compound & case & theory & remark & result \\
\hline
diffusion of Ni along the Σ9 (221)[1$\bar{1}$0] symmetric tilt grain boundary of fcc Ag & - & RPBE & the same calculation in r2SCAN missed its lab check & migration energy of the Ni interstitial or interstitialcy along [1$\bar{1}$0] 0.46 eV; migration energy of the Ni interstitial or interstitialcy along [11$\bar{4}$] 0.82 eV \\
δ-ZnCl2(100) & reaction Zn* + 2 Cl* + THF(g) → Zn vacancy + ZnCl2(THF)(g) at a top Zn atom (originally bonded to 4 Cl), 1.82 nm² cell & ωB97M-V//r2SCAN+rVV10 & not checked against measurements & overall reaction energy per atom removed 1.69 eV \\